DFT results

| Formula | Space group | Case | Theory | Remark | e²qQ/h of ²⁷Al [MHz] | Integrated spin magnetization in the atom's Voronoi volume [electrons] |
|---|---|---|---|---|---|---|
| α-Al2O3 | R-3c | Mg on Al's site next to Si on Al's site, charge -1, spin 1/2, about C1 symmetry, nucleus: Al with 6 O at 1.83 to 2.01 Å, 3.37 Å from the atom with the most spin | DD-PBE0 on HSE06 geometries | this charge is never the stable one | 2.53 | 0.005 |
| 2H-AlN | - | pair made of substitutional beryllium on the aluminum site and a hydrogen interstitial (Be_Al–Hᵢ), charge -1, spin 1/2, about Cs symmetry, nucleus: Al with 4 N at 1.90 to 1.92 Å and 1 H at 1.94 Å, 1.94 Å from the atom with the most spin, mean of 2 alike | DD-PBE0 on HSE06 geometries | this charge is never the stable one | 1.40 | 0.006 |